{"formula": "SrMg4Cu", "sg": "Pmma", "xc": "r2SCAN meta-GGA", "imaginary part of the interband dielectric function at 0.5 eV": 86, "imaginary part of the interband dielectric function at 0.75 eV": 46, "imaginary part of the interband dielectric function at 1 eV": 30, "imaginary part of the interband dielectric function at 1.25 eV": 24, "imaginary part of the interband dielectric function at 1.5 eV": 25, "imaginary part of the interband dielectric function at 2 eV": 17}
{"formula": "Y4Te3S", "sg": "Cmmm", "xc": "r²SCAN+rVV10", "imaginary part of the interband dielectric function at 0.5 eV": 36, "imaginary part of the interband dielectric function at 0.75 eV": 19, "imaginary part of the interband dielectric function at 1 eV": 25, "imaginary part of the interband dielectric function at 1.25 eV": 18, "imaginary part of the interband dielectric function at 1.5 eV": 13, "imaginary part of the interband dielectric function at 2 eV": 7.8}